First-principles data

ordered Mg0.4Zn0.6S0.8Te0.2 (R3m, no. 160), (0001) in-plane biaxial strain of -1.5% by DFT (r2SCAN) → strain-induced change in total energy 3.930 meV/atom, mean in-plane stress (negative in compression) -1.902 GPa
Lu3SeS2 (P-3m1) by optB88-vdW → enthalpy of formation -1.9 eV atom⁻¹
Ti2ZrVGe2 (P-4m2, no. 115) by HSEsol (remark: without LO-TO splitting) → highest Γ-point phonon frequency 350 cm-1
HfTaS2Se2 (P2/m, no. 10) by HSE06+D3(BJ) → atomic volume 21 Å3/atom
RbK2P (Fm-3m, no. 225) by DFT (r2SCAN) → enthalpy of formation -0.3 eV atom⁻¹
AlIn3N2PAs (P1) by CHGNet 0.3.0 (machine-learned potential) → atomic volume 20 Å3/atom
HfScZn2 (Fm-3m, no. 225) by DFT (PBEsol) → bulk resistivity at room temperature 40 μΩ-cm
CoCN2 (P63/mmc) by BLYP (remark: doubtful: it includes the strain energy of another functional's geometry) → enthalpy of formation 0.2 eV atom⁻¹
ZnHfO3 (R3c, no. 161) by hybrid DFT (HSE06) → calculated E_g^dir 5.423 eV, hole conductivity effective mass (directional harmonic mean) 2.441 m₀
MgCoGa (I4mm) by DFT (PBEsol) → elastic stiffness c12 83.48 GPa, elastic stiffness c13 59.38 GPa, elastic stiffness c33 114.4 GPa, elastic stiffness c44 79.38 GPa, largest local magnetic moment (spin contribution) 0.495 Bohr magnetons, Poisson's ratio from the Hill-averaged bulk and shear moduli 0.238
Ti3GaAl2 (Cmmm, no. 65) by DFT (r2SCAN) → atomic volume 16 Å3/atom
GeSnO (P3m1) by hybrid DFT (HSE06) (remark: doubtful: it includes the strain energy of another functional's geometry) → enthalpy of formation -0.2 eV atom⁻¹
Sb2AlAs3 (P-3m1, no. 164) by DFT (r2SCAN) → density of states within about 0.2 eV of the Fermi energy 0.352 states/eV per atom, direction-averaged Drude plasma frequency 6.134 eV, ħω_p,ab 6.015 eV, Drude plasma energy ħω_p along the c axis 6.364 eV, ρ_0λ averaged over transport directions 12.50 10⁻¹⁶ Ω m², in-plane ρλ product 13.04 10⁻¹⁶ Ω m²
Zr2Zn3Ge (Pmm2, no. 25) by SG4 → enthalpy of formation -0.5 eV atom⁻¹
YInOSe2 (P4/nmm, no. 129) by hybrid DFT (HSE06) → lowest zone-center optical phonon frequency (negative if imaginary) 16.92 cm-1
HfMnPtRh (F-43m, no. 216) by hybrid DFT (HSE06) → density of states within about 0.2 eV of the Fermi energy 0.427 states/eV per atom, spin polarisation near the Fermi level -3.94 %, largest local magnetic moment (spin contribution) 4.476 Bohr magnetons
BaLaGa2O6 (Fm-3m, no. 225) by hybrid DFT (HSE06) (remark: without LO-TO splitting) → highest Γ-point phonon frequency 731 cm-1
La2PtAl3 (R-3m, no. 166), at 2 GPa by DFT (PBEsol) (remark: without LO-TO splitting) → highest Γ-point phonon frequency 333 cm-1
tantalum monoboride (Cmcm, no. 63) by hybrid DFT (HSE06) → density of states within about 0.2 eV of the Fermi energy 0.191 states/eV per atom, mean Fermi velocity ⟨v_F⟩ 7.076 10⁵ m/s
ordered RbAuSe1.5S0.5 (Amm2, no. 38) by DFT (r2SCAN) (remark: without LO-TO splitting) → highest Γ-point phonon frequency 310 cm-1
TiMo2Ga9 (Fmmm, no. 69) by DFT (PBEsol) (remark: without LO-TO splitting) → highest Γ-point phonon frequency 283 cm-1
V2MoP3 (R32) by RPA@r²SCAN → MoP–VP mixing energy (P-6m2 endmembers as reference) -7.362 meV/atom
L12 HfIr3, at 2 GPa by PET-OMAD-S (machine-learned potential) (remark: without LO-TO splitting) → highest Γ-point phonon frequency 180 cm-1
CdPbAsSb (Cc) by DFT (PBEsol) → lowest zone-center optical phonon frequency (negative if imaginary) 28.34 cm-1
Hg2AsI2 (P-1) by rVV10 → hole conductivity effective mass (directional harmonic mean) 0.650 m₀, Voigt–Reuss–Hill shear modulus 7.99 GPa, E_Hill 21.03 GPa, Poisson's ratio from the Hill-averaged bulk and shear moduli 0.317, longitudinal sound velocity v_l (polycrystalline) 2.053 km/s
HfZrRuZn (I4/mmm, no. 139) by PET-MAD-S 1.6 (machine-learned potential) → enthalpy of formation -0.5 eV atom⁻¹
NaAlSnTe2Se2 (C2, no. 5) by AM05 → enthalpy of formation -0.6 eV atom⁻¹
YSc2InN4 (I-4m2, no. 119), (001) biaxial strain, ε_∥ = -2.4%, ε_⊥ = 0 by DFT (PBEsol) → strain-induced change in total energy 22.25 meV/atom, mean in-plane stress (negative in compression) -12.58 GPa
VPd2Ni2 (C2/m) by PET-OMat-S (machine-learned potential) → B_0 182 GPa
tellurium trioxide (R-3c, no. 167), at 4 GPa by DFT (r2SCAN) → Voigt–Reuss–Hill shear modulus 122.6 GPa, E_Hill 282.1 GPa, elastic stiffness c11 258.5 GPa, elastic stiffness c12 -4.10 GPa, elastic stiffness c13 111.9 GPa, elastic stiffness c33 332.2 GPa
Mg2Ta2Ti (I4/mmm, no. 139) by DFT (PBEsol) (remark: without LO-TO splitting) → highest Γ-point phonon frequency 250 cm-1
ordered Mo0.5W0.5SeTe (P-6m2, no. 187) by r²SCAN+rVV10 → Voigt–Reuss–Hill shear modulus 33.86 GPa, E_Hill 81.43 GPa, elastic stiffness c11 164.5 GPa, elastic stiffness c12 36.44 GPa, elastic stiffness c13 11.21 GPa